DFT results

r2SCAN with HSE06 band edges gives a Ca antisite on the Y site in CaY2O4 [Cmcm] (remark: further charges may be stable) a number of unpaired electrons in the 0 charge state of 1 and a number of unpaired electrons in the -1 charge state of 0.00.
r2SCAN with HSE06 band edges gives Al replacing Zn in Sr2ZnPdO5 [Cmc21] (remark: further charges may be stable) a number of unpaired electrons in the +1 charge state of 0.00 and a number of unpaired electrons in the 0 charge state of 1.
r2SCAN with HSE06 band edges predicts that a Se-site vacancy in Sc2SeS2 [Immm] (remark: further charges may be stable) has a number of unpaired electrons in the +2 charge state of 0.00 and a number of unpaired electrons in the +1 charge state of 1.
r2SCAN+rVV10 with HSE06 band edges gives interstitial Mo in rhombohedral antimony telluride (remark: further charges may be stable) a number of unpaired electrons in the +2 charge state of 2.
r2SCAN with HSE06 band edges predicts that Ni on Zn's site in CaZn3O4 [Cm] (site 2a at 0.24 0 0.89) (remark: further charges may be stable) has a number of unpaired electrons in the +1 charge state of 3 and a number of unpaired electrons in the 0 charge state of 2.
r2SCAN with HSE06 band edges predicts that Li replacing Sr in orthorhombic perovskite strontium zirconate [Pnma] has a number of unpaired electrons in the +1 charge state of 0.00, a number of unpaired electrons in the 0 charge state of 1 and a number of unpaired electrons in the -1 charge state of 0.00.
r2SCAN with HSE06 band edges gives Se on Si's site in Mg2SiSe4 [Pnma] a number of unpaired electrons in the +2 charge state of 0.00, a number of unpaired electrons in the +1 charge state of 1, a number of unpaired electrons in the 0 charge state of 0.00, a number of unpaired electrons in the -1 charge state of 1, a number of unpaired electrons in the -2 charge state of 0.00 and a number of unpaired electrons in the -4 charge state of 0.00.
r2SCAN with HSE06 band edges gives a Be-site vacancy in Zn3BeO4 [Pmn21] a number of unpaired electrons in the +3 charge state of 1, a number of unpaired electrons in the +2 charge state of 2, a number of unpaired electrons in the +1 charge state of 1, a number of unpaired electrons in the 0 charge state of 0.00, a number of unpaired electrons in the -1 charge state of 1 and a number of unpaired electrons in the -2 charge state of 0.00.
r2SCAN with HSE06 band edges predicts that F replacing O in Mg6ZrO8 [Fm-3m] (24e site (0.24, 0, 0)) (remark: further charges may be stable; The perfect crystal gains by a distortion that a defect or a carrier set off in another calculation, so it is probably unstable at 0 K, and these numbers are for the undistorted form) has a number of unpaired electrons in the +1 charge state of 0.00 and a number of unpaired electrons in the 0 charge state of 1.
r2SCAN with HSE06 band edges gives a S-site vacancy in wurtz-stannite Cu2MgSiS4 (on the 2a site, fractional coordinates 0, 0.36, 0.89) (remark: further charges may be stable) a number of unpaired electrons in the +2 charge state of 0.00, a number of unpaired electrons in the 0 charge state of 0.00, a number of unpaired electrons in the -1 charge state of 1 and a number of unpaired electrons in the -2 charge state of 0.00.
r2SCAN with HSE06 band edges gives interstitial N in CaCuN [P42/mmc] (remark: further charges may be stable) a number of unpaired electrons in the 0 charge state of 1 and a number of unpaired electrons in the -1 charge state of 0.00.
r2SCAN with HSE06 band edges gives a N antisite on the Mo site in Mg3MoN4 [Pmn21] a number of unpaired electrons in the +3 charge state of 0.00, a number of unpaired electrons in the +2 charge state of 1, a number of unpaired electrons in the +1 charge state of 0.00, a number of unpaired electrons in the 0 charge state of 1 and a number of unpaired electrons in the -1 charge state of 0.00.
r2SCAN with HSE06 band edges predicts that a W-site vacancy in wolframite-type magnesium tungstate [P2/c] (remark: further charges may be stable) has a number of unpaired electrons in the +1 charge state of 1, a number of unpaired electrons in the -1 charge state of 1, a number of unpaired electrons in the -2 charge state of 2, a number of unpaired electrons in the -3 charge state of 1 and a number of unpaired electrons in the -6 charge state of 0.00.
r2SCAN+rVV10 with HSE06 band edges gives Sn on In's site in BaIn2Se4 [Fddd] (site 32h at 0.12 0.26 0.75) a number of unpaired electrons in the +1 charge state of 0.00, a number of unpaired electrons in the 0 charge state of 1 and a number of unpaired electrons in the -1 charge state of 0.00.
r2SCAN with HSE06 band edges predicts that a Li-site vacancy in LiCuO [I4/mmm] has a number of unpaired electrons in the 0 charge state of 1 and a number of unpaired electrons in the -1 charge state of 0.00.
r2SCAN with HSE06 band edges predicts that Cu on In's site in CuHg2InS4 [Pmn21] (remark: further charges may be stable) has a number of unpaired electrons in the -1 charge state of 1.
r2SCAN with HSE06 band edges gives N replacing O in wadsleyite (magnesium orthosilicate) (8h site at (0, 0.01, 0.26)) a number of unpaired electrons in the +1 charge state of 2, a number of unpaired electrons in the 0 charge state of 1 and a number of unpaired electrons in the -1 charge state of 0.00.
r2SCAN with HSE06 band edges predicts that a Cr antisite on the Ga site in RbGaCr2O8 [C2/m] (remark: further charges may be stable) has a number of unpaired electrons in the +2 charge state of 1, a number of unpaired electrons in the +1 charge state of 2 and a number of unpaired electrons in the 0 charge state of 3.
r2SCAN with HSE06 band edges predicts that N replacing Se in lanthanum oxyselenide [P-3m1] has a number of unpaired electrons in the +1 charge state of 2, a number of unpaired electrons in the 0 charge state of 1 and a number of unpaired electrons in the -1 charge state of 0.00.
r2SCAN+rVV10 with HSE06 band edges predicts that In on Cd's site in MgCdTe2 [I-42d] has a number of unpaired electrons in the +1 charge state of 0.00, a number of unpaired electrons in the 0 charge state of 1 and a number of unpaired electrons in the -1 charge state of 0.00.
r2SCAN with HSE06 band edges gives an Al interstitial in α-aluminum fluoride [R-3c] (remark: further charges may be stable) a number of unpaired electrons in the +3 charge state of 0.00, a number of unpaired electrons in the +2 charge state of 1, a number of unpaired electrons in the +1 charge state of 0.00 and a number of unpaired electrons in the -1 charge state of 0.00.
r2SCAN with HSE06 band edges gives N replacing O in tetragonal yttrium oxyfluoride [P4/nmm] a number of unpaired electrons in the +3 charge state of 2, a number of unpaired electrons in the +2 charge state of 1, a number of unpaired electrons in the +1 charge state of 0.00, a number of unpaired electrons in the 0 charge state of 1 and a number of unpaired electrons in the -1 charge state of 0.00.
r2SCAN+rVV10 with HSE06 band edges predicts that a Cl-site vacancy in actinium chloride [P63/m] has a number of unpaired electrons in the +1 charge state of 0.00, a number of unpaired electrons in the 0 charge state of 1 and a number of unpaired electrons in the -1 charge state of 0.00.
r2SCAN with HSE06 band edges predicts that a Li antisite on the Sr site in LiSr2(CN2)Br3 [Fd-3m] (remark: further charges may be stable) has a number of unpaired electrons in the 0 charge state of 1 and a number of unpaired electrons in the -1 charge state of 0.00.